Calculated properties

| crystal | symmetry | measured | method | remark | formation enthalpy [eV atom⁻¹] |
|---|---|---|---|---|---|
| Ti6O | Cmmm, orthorhombic | - | MACE-MPA-0 (machine-learned potential) | - | -0.80 |
| Ta3NbC2Se4 | Cm, monoclinic | - | DFT (LDA) | doubtful: it includes the strain energy of another functional's geometry | -0.85 |
| Au4Al3 | I4/mmm, tetragonal | - | DFT-r2SCAN | - | -0.36 |
| YZrC2 | P4/mmm, tetragonal | - | OFR2 | - | -0.58 |
| Mg2CdHgTe4 | P3m1 | - | r2SCAN+rVV10 | - | -0.67 |
| Ag2MnPbSe4 | I-42m, tetragonal | - | PET-OMat-S (machine-learned potential) | - | -0.26 |
| AgMgRhH6 | F-43m | - | MACE-MPA-0 (machine-learned potential) | - | -0.16 |
| BaMgAsH | P4/nmm | - | PET-MAD-S 1.6 (machine-learned potential) | - | -0.99 |
| Mo2AlRh | I4/mmm | - | DFT (LDA) | - | -0.34 |
| Ba4TeSI2 | P2/m, monoclinic | - | PET-OMat-S (machine-learned potential) | - | -1.70 |
| CsCuS | P63/mmc, hexagonal | - | PET-OMAD-S (machine-learned potential) | - | -0.70 |
| MnCo5Sb | P4/mmm, tetragonal | - | DFT-r2SCAN | doubtful: it relaxed to a cell whose proportions differ from the given one's by over 8% | 0.17 |
| corundum-type Mn2O3 | - | Mn2O3 (phase not stated): formation enthalpy = -220.7 kcal/mol (298 K, solid-electrolyte EMF) | LAK | doubtful: it includes the strain energy of another functional's geometry | -2.14 |
| CaFe3ZnAl | P2/m, monoclinic | - | DFT-r2SCAN | - | -0.03 |
| TiMoAgAl | Pmmm, orthorhombic | - | vdW-DF3-opt1 | doubtful: it includes the strain energy of another functional's geometry | -0.16 |
| Sb2BiPTe2Se4 | Cm | - | PET-MAD-S 1.6+D3(BJ) (machine-learned potential) | - | -0.19 |
| In4BSb5 | R3m | - | DFT-r2SCAN | - | 0.05 |
| RuAuO3 | Pmmm, orthorhombic | - | DFT-PBEsol | - | -0.59 |
| VAg3 | Pm-3m, cubic | - | DFT-HSE06 | - | 0.10 |
| ScInAlGaN4 | Cm, monoclinic | - | PET-OMat-S (machine-learned potential) | - | -0.65 |
| Ti2MoSi | P42/mmc | - | LAK | doubtful: it includes the strain energy of another functional's geometry | -0.36 |
| HfRhAu2 | P4/mmm, tetragonal | - | DFT (LDA) | - | -0.51 |
| Y4MgAg | P4/mmm | - | DFT-PBEsol | - | -0.11 |
| Ca4Zn3CdSi4 | Imm2, orthorhombic | - | optB88-vdW | doubtful: it includes the strain energy of another functional's geometry | -0.47 |